{"compound": "ThMoB4", "space_group": "Cmmm", "method": "LAK", "remark": "doubtful: it includes the strain energy of another functional's geometry", "E_f [eV/atom]": -0.58}